Simulation summary

| compound | theory | remark | result |
|---|---|---|---|
| gas-phase reaction Hf(OMe)4 + H2S → Hf(OMe)3(SH) + MeOH | r2SCAN-D4//PBE0-D3(BJ) | not checked against measurements | ΔrH(298 K) 32.3 kJ mol⁻¹ |
| the gas-phase abstraction Si(CH3)3(N(CH3)2) + OH → Si(CH2)(CH3)2(N(CH3)2) + H2O | PW6B95-D3(BJ)//ωB97X-D3(BJ) | - | reaction enthalpy ΔHr (298 K) -66.4 kJ mol⁻¹ |
| gas-phase reaction InCl3 + H2O → InCl2(OH) + HCl | CCSD(T)//PBE0-D3(BJ) | not checked against measurements | ΔrH(298 K) 76.5 kJ mol⁻¹ |